{"compound": "shorted FeCAP made of (001)-oriented Pca21 Hf0.5Zr0.5O2 and (111)-oriented, titanium-terminated TiN electrodes", "system": "ordered-alloy film of 8 cation layers, rocksalt TiN strained to the film lattice, monodomain with sharp interfaces, P relative to cubic fluorite, 1/2 O added per outermost cation at the top interface, P directed away from the top electrode", "method": "LDA on r2SCAN+rVV10 geometries", "remark": "not checked against measurements; the film became distorted at an interface", "E⊥ in the film (normal to the film plane, negative if opposing P) [MV/cm]": -2.0}